Calculated properties

| formula | space group | case | theory | remark | engineering shear strain γ at the ideal shear strength [%] |
|---|---|---|---|---|---|
| VN | No. 225 | shear plane (110), shear direction [1-10], remaining stresses zero | DFT-r2SCAN | not checked against measurements; in r2SCAN the structure is unstable, or nearly so, even before it's strained; run without spin, though a magnetic state lies lower at the highest stress; earlier instabilities weren't tested | 21 |
| SnS2 | P-3m1 | 1T polytype, in shear on (0001) along [1-100], other stresses relaxed | r2SCAN+rVV10 | not checked against measurements; the indices depend on the axes' setting, which may be turned 180° about c from the usual one | 8.0 |